Calculated properties

Q: What does HSE06 give for germanium replacing phosphorus (next to 2 Al and 2 Ga) in Al3GaP2Sb2 (space group Cm, No. 8) (on 1 of 12 sublattice sites)?
A: The computed largest Eg near the Fermi energy is 1.192 eV and the computed energy gap between occupied and unoccupied states is 0.000 eV.

Q: What does r²SCAN give for Sn2Si3C2Ge3 (space group C2, No. 5)?
A: The computed largest Eg near the Fermi energy is 0.267 eV and the computed energy gap between occupied and unoccupied states is 0.267 eV.